| Compound | Symmetry | System | Functional | Remark | Lowest optical-branch frequency at the BZ center (negative for an imaginary mode) [cm⁻¹] |
|---|---|---|---|---|---|
| monoclinic C7H8Se | P2_1, #4 | - | rVV10 | - | 30.18 |
| rhombohedral SrBiFeZrO6 | R3, #146 | - | PET-OMat-S (machine-learned potential) | not the ground state | 95.68 |
| TaO2 | I41/a | +1.5% shear strain between [110] and [001] | hybrid DFT (HSE06) | - | 57.04 |
| La4Au3Ge | Pmm2 | - | DFT-PBEsol | - | 28.36 |
| trigonal TaWAl10 intermetallic | P312, #149 | - | DFT-PBEsol | - | 112.0 |
| tetragonal lead iron tantalum oxide (Pb2FeTaO6) | P4/mmm, #123 | - | MACE-MPA-0 (machine-learned potential) | not the ground state | -110.0 |
| tetragonal HfAu2 intermetallic | I4/mmm, #139 | at 6 GPa | DFT-PBEsol | - | 109.0 |
| ZrIr7 | Fm-3m | - | GFN1-xTB (tight binding) | - | 59.77 |